## gas-phase reaction WOCl4(OMe2) → WOCl4 + Me2O
PBE0-D3(BJ) results
W-O internuclear distance to the outgoing ligand in the undissociated reactant: 2.441 angstrom
cumulative Wiberg-Mayer bond order of the leaving ligand to the remaining fragment: 0.17
relaxed force constant of the dissociating bond: 44 N/m
sum of Bader atomic charges over the leaving ligand in the reactant: 0.04 e
electronic dissociation energy to unrelaxed fragments: 89 kJ mol⁻¹

## gas-phase reaction W(OiPr)6 → W(OiPr)5 + OiPr
PBE0-D3(BJ) results
W-O internuclear distance to the outgoing ligand in the undissociated reactant: 1.917 angstrom
cumulative Wiberg-Mayer bond order of the leaving ligand to the remaining fragment: 0.81
relaxed force constant of the dissociating bond: 297 N/m
sum of Bader atomic charges over the leaving ligand in the reactant: -0.56 e
electronic dissociation energy to unrelaxed fragments: 430 kJ mol⁻¹

## gas-phase reaction WCl5(OEt) → WCl5 + OEt
PBE0-D3(BJ) results
W-O internuclear distance to the outgoing ligand in the undissociated reactant: 1.810 angstrom
cumulative Wiberg-Mayer bond order of the leaving ligand to the remaining fragment: 1.15
relaxed force constant of the dissociating bond: 470 N/m
sum of Bader atomic charges over the leaving ligand in the reactant: -0.32 e
electronic dissociation energy to unrelaxed fragments: 394 kJ mol⁻¹